DFT results

| Compound | Space group | Functional | Result |
|---|---|---|---|
| Ge2Te3 | R-3m | r2SCAN+rVV10 | crystal density 6.36 g cm⁻³; energy relative to competing phases 47 meV/atom; E_coh per atom 3.13 eV per atom; total density of states (TDOS) at E_F 0.52 per eV per atom |
| Ga2SiS | R3m | DFT (r2SCAN) | crystal density 3.79 g cm⁻³; energy relative to competing phases 146 meV/atom; E_coh per atom 3.57 eV per atom; total density of states (TDOS) at E_F 0.12 per eV per atom |
| BiNiLa | F-43m | DFT (r2SCAN) | crystal density 8.96 g cm⁻³; energy relative to competing phases 115 meV/atom; E_coh per atom 4.38 eV per atom |
| CrRuB8 | Fdd2 | DFT (r2SCAN) | crystal density 5.14 g cm⁻³; energy relative to competing phases 69 meV/atom; E_coh per atom 6.09 eV per atom; total density of states (TDOS) at E_F 0.11 per eV per atom |